Formula & System & Functional & Remark & Reaction entropy at 298 K and 1 bar [J/(mol K)] & Zero-point contribution to the reaction enthalpy [kJ/mol] \\
\hline
formation of V(SiH3)(OH)Cl3 from VOCl3 and SiH4 via gas-phase addition & - & ωB97X-D3(BJ) & a species has a lower, rearranged form & -111.2 & 8.9 \\
gas-phase reaction SiCl(CH3)3 + Si(OH)(OSiH3)3 → Si(CH3)3(OSi(OSiH3)3) + HCl & second reactant: a molecular model of a lone silanol; surface modeled: silica & ωB97X-D3(BJ) & - & -45.1 & -8.1 \\